Computed values

Compound  Case  Functional  Remark  Lowest principal static dielectric constant  Principal static dielectric constant ε2 (ε1 ≤ ε2 ≤ ε3)  Maximum principal static relative permittivity
(In, Nb) co-doped SrHfO₃ perovskite (1 In and 1 Nb on Hf sites per 8 f.u.)  lowest arrangement found, stress-free, space group P-1, pseudocubic axes a ≤ b ≤ c, single domain at 0 K and fixed strain  r2SCAN+rVV10 with PBEsol's Born charges and ε∞  this method missed its lab check  26.2  34.4  35.1
perovskite compound KTaO₃  (110) film at -2% biaxial strain, space group Amm2, pseudocubic axes a ≤ b, single domain at 0 K and fixed strain  DFT (PBEsol)  the same calculation in r2SCAN+rVV10 missed its lab check; a very soft mode makes the permittivity uncertain normal to the film; functionals disagree on whether it's polar; the cell is polar, so this may be a frozen ferroelectric's response; the soft mode is very sensitive to the pseudopotentials  51.9  341  1460
coherent, periodic (111) multilayer of perovskite-phase BaTiO₃ and BaSnO₃  2 and 2 cation planes in turn, stress-free, space group R-3m, pseudocubic axes a ≤ b ≤ c, single domain at 0 K and fixed strain  DFT-LDA  the same calculation in r2SCAN+rVV10 missed its lab check  37.2  102  102
perovskite RbNbO3  stress-free, space group Amm2, pseudocubic axes a ≤ b ≤ c, single domain at 0 K and fixed strain  DFT (PBEsol)  the same calculation in r2SCAN+rVV10 missed its lab check; the perovskite cell is probably only metastable; a very soft mode makes the permittivity uncertain along one axis; the soft mode is very sensitive to the pseudopotentials; the cell is polar, so this may be a frozen ferroelectric's response; one mode may be slightly unstable  14.4  20.8  1300